We ran DFT (r2SCAN) on LiGa₂AsTe₂ (#36) and found that its r2SCAN electronic dielectric constant is 7.97.
When ZnGa₂GeN₄ (#31) is calculated with DFT (r2SCAN), the r2SCAN electronic dielectric constant is 5.45.
When CaHgO₂ (#12) is calculated with DFT (r2SCAN), the r2SCAN electronic dielectric constant is 4.03.
When La₂TaNbO₈ (#8) is calculated with DFT (r2SCAN), the r2SCAN electronic dielectric constant is 4.86.
When LaAcO₂Te (#156) is calculated with DFT (r2SCAN), the r2SCAN electronic dielectric constant is 5.59.
We ran DFT (r2SCAN) on CsTlSn₂S₃ (#5) and found that its r2SCAN electronic dielectric constant is 6.87.
When GaAlTe2 (R3m) is calculated with DFT (r2SCAN), the r2SCAN electronic dielectric constant is 7.78.
When CdSnO3 (Pnma) is calculated with DFT (r2SCAN), the r2SCAN electronic dielectric constant is 4.59.
We ran DFT (r2SCAN) on Ga₄Si₂As₂TeSe₃ (#156) and found that its r2SCAN electronic dielectric constant is 8.55.
When Ti₃SeS₅ (#31) is calculated with DFT (r2SCAN), the r2SCAN electronic dielectric constant is 18.04.
We ran DFT (r2SCAN) on KBaHfTaO₆ (#216) and found that its r2SCAN electronic dielectric constant is 4.47.
We ran DFT (r2SCAN) on K₃BiTe₃ (#198) and found that its r2SCAN electronic dielectric constant is 5.42.
When Cs4OF2 (Cmmm) is calculated with DFT (r2SCAN), the r2SCAN electronic dielectric constant is 3.13.
When Sb(BO3)(TeO3) (P-1) is calculated with DFT (r2SCAN), the r2SCAN electronic dielectric constant is 3.73.
We ran DFT (r2SCAN) on WO3 (R3c) and found that its r2SCAN electronic dielectric constant is 5.32. When WO3 (P21/c) is measured, the electronic permittivity is 5 (300 K).
We ran DFT (r2SCAN) on Li₂MgNb₄O₈ (#10) and found that its r2SCAN electronic dielectric constant is 8.18.